First-principles data

Q: What does r²SCAN ΔSCF give for an In atom (with a share of the trapped electrons; neighbours O at 2.14, 2.27, 2.34 and 2.42 Å; nearest metal Zn at 2.84 Å; 1.57 Å from the defect) at an O vacancy holding one H (charge -1; as H on metal; the missing O was bonded to 2 In and 2 Zn; nearest metals In at 1.6 Å, In at 1.9 Å, In at 2.5 Å, Zn at 2.5 Å and Zn at 2.8 Å) in In-Ga-Zn oxide (amorphous, 5:1:6 metal atomic ratio) (remark: not checked against measurements; a learned potential made the glass; it may ionize in a larger cell; metals trap two of the electrons, and in HSE06 such forms are almost never as stable as charge +1; includes a lasting rearrangement of the glass; without the cell's charged background, about 0.2 eV higher per unit of positive charge)?
A: The indium 3d core-level binding energy minus its mean value in the film without defects is -0.05 eV.

Task: estimate the LAK ΔSCF on r²SCAN geometries result for a random atom in indium zinc oxide (amorphous, 1 In per 5 Zn) (defect-free) (remark: not checked against measurements; a learned potential made the glass).
Answer: mean In 3d core-level binding-energy shift over 4 sites (relative to the In mean in the defect-free film) -0.29 eV, In 3d core-level binding energy shift relative to the In average in the defect-free film (minimum over 4 sites) -0.57 eV, maximum ΔEB(In 3d) over 4 sites, referenced to the mean for In in the defect-free film -0.13 eV, 1σ of the In 3d CLS (N = 4 sites) 0.20 eV, mean O 1s core-level binding-energy shift over 16 sites (relative to the O mean in the defect-free film) 0.02 eV and O 1s core-level binding energy shift relative to the O average in the defect-free film (minimum over 16 sites) -0.56 eV

Task: estimate the HSE06 ΔSCF on r²SCAN geometries result for an In atom (with a share of the trapped electrons; neighbours O at 2.21, 2.24, 2.27, 2.37, 2.39 and 2.41 Å; nearest metal In at 2.86 Å; 3.55 Å from the defect) at an O vacancy holding one H (charge -1; as H on metal; the missing O was bonded to 2 In and 1 Zn; nearest metals In at 2.0 Å, Zn at 2.3 Å, In at 2.5 Å, Ga at 2.8 Å and Ga at 3.4 Å) in In-Ga-Zn oxide (amorphous, 3:2:1 metal atomic ratio) (remark: not checked against measurements; a learned potential made the glass; it may ionize in a larger cell; metals trap two of the electrons, and in HSE06 such forms are almost never as stable as charge +1; without the cell's charged background, about 0.2 eV higher per unit of positive charge).
Answer: indium 3d core-level binding energy minus its mean value in the film without defects -0.14 eV

Q: What does r²SCAN ΔSCF give for the Al(In)–H(i) center in bixbyite indium oxide (charge +1, on the In site with 6 O at 2.18 Å, atom: In with 6 O at 2.10 to 2.62 Å, 3.4 Å from the defect) (remark: such values missed their lab check, which had only other elements)?
A: The In 3d core-level shift relative to the same site in the perfect crystal is 0.66 eV, the ΔEB(In 3d) relative to the perfect-crystal In site average is 0.68 eV, the In 3d initial-state CLS vs. the equivalent site in defect-free bulk is 0.67 eV and the ΔEB(In 3d) due to final-state effects (vs. the same site in the pristine host) is -0.01 eV.

Q: What does LAK ΔSCF on r²SCAN geometries give for an In atom (neighbours O at 2.13, 2.15, 2.17 and 2.24 Å; H at 1.77 Å; nearest metal In at 3.08 Å; 1.77 Å from the defect) at interstitial H (charge -1; as H on metal; nearest metals In at 1.8 Å, In at 2.5 Å, In at 2.9 Å, Zn at 3.3 Å and Zn at 3.5 Å) in In-Ga-Zn oxide (amorphous, 4:1:1 metal atomic ratio) (remark: not checked against measurements; a learned potential made the glass; usually not the lowest form at this charge; includes a lasting rearrangement of the glass; without the cell's charged background, about 0.2 eV higher per unit of positive charge)?
A: The indium 3d core-level binding energy minus its mean value in the film without defects is -0.19 eV.

Q: What does r²SCAN ΔSCF on HSE06 geometries give for an In atom (bonded to 6 O at 2.06 to 2.33 Å; 3.5 Å from the defect's centre; 4.3 Å into the amorphous InGaZnO4 from the interface) at a Ga vacancy with added 2 H (charge +1; 2.0 Å into the amorphous InGaZnO4 from the interface) in a stack of amorphous Al2O3/amorphous InGaZnO4 heterostructure (remark: atoms' shifts narrowly missed their lab check; one small model of the interface; includes a wider rearrangement of the stack; a lower structure may be missing)?
A: The ΔEB(In 3d) referenced to the average line position inside the a-InGaZnO4 layer without the defect is -0.05 eV.

Q: What does r²SCAN ΔSCF give for an In atom (with a share of the trapped electrons; neighbours O at 2.21, 2.25, 2.30, 2.39 and 2.42 Å; nearest metal In at 2.87 Å; 2.76 Å from the defect) at interstitial H (charge -1; as a hydroxyl; nearest metals Ga at 2.3 Å, Zn at 2.6 Å, In at 2.8 Å, In at 2.8 Å and Zn at 2.9 Å) in InGaZnO4 (amorphous, low density, 5.53 g/cm³) (remark: not checked against measurements; a learned potential made the glass; it may ionize in a larger cell; metals trap two of the electrons, and in HSE06 such forms are almost never as stable as charge +1; includes a lasting rearrangement of the glass; without the cell's charged background, about 0.2 eV higher per unit of positive charge)?
A: The indium 3d core-level binding energy minus its mean value in the film without defects is -0.66 eV.

Task: estimate the HSE06 ΔSCF on r²SCAN geometries result for an In atom (with a share of the trapped electrons; neighbours O at 2.17, 2.18, 2.24, 2.34 and 2.48 Å; nearest metal In at 2.77 Å; 2.74 Å from the defect) at interstitial H (charge -1; as a hydroxyl; nearest metals Ga at 2.4 Å, Ga at 2.7 Å, In at 2.7 Å, Ga at 2.9 Å and Ga at 3.6 Å) in indium gallium oxide (amorphous, 1 In per 5 Ga) (remark: not checked against measurements; a learned potential made the glass; metals trap two of the electrons, and in HSE06 such forms are almost never as stable as charge +1; includes a lasting rearrangement of the glass; without the cell's charged background, about 0.2 eV higher per unit of positive charge).
Answer: indium 3d core-level binding energy minus its mean value in the film without defects -0.26 eV